Simulation summary

V_Ga near the interface of SiO$_2$ on polar GaN surfaces, d = 6.0 Å from interface 1 into GaN, (0001) Ga-face of GaN abutting SiO$_2$, NN: 4 N | HSE06 hybrid DFT (remark: one site in one model; not converged with the cell's size; an unsure charge correction; this method missed its lab check) | vertical level above valence band of GaN (charge -2 to -3): 2.86 eV | relaxation energy after the vertical transition (charge -2 to -3): 0.69 eV | vertical level above valence band of GaN (charge -3 to -2): 1.63 eV | relaxation energy after the vertical transition (charge -3 to -2): 0.54 eV | mass-weighted displacement ΔQ between the charge states (-2/-3): 1.9 amu^½ Å